First-principles data

Formula, Method, Active dopant conc. (surface) [10¹⁹ cm⁻³]
20 nm P-doped Si layer (1×10²¹ cm⁻³) on a substrate doped with B (1×10¹⁸ cm⁻³) after annealing at 1250 °C for 0.002 s, r²SCAN solubility by mass action in a pair-diffusion simulation, 33.8
"P-doped Ge (30 nm, 2×10²⁰ cm⁻³) on Ga-doped Ge (1×10¹⁷ cm⁻³) annealed for 10000 s at 550 °C", VASP (PBE), 3.21
junction formed by annealing 20 nm of Si containing 4.6×10²⁰ cm⁻³ P over a background doping of 1×10¹⁸ cm⁻³ In for 0.0035 s at 1200 °C, r²SCAN solubility by mass action in a pair-diffusion simulation, 28.3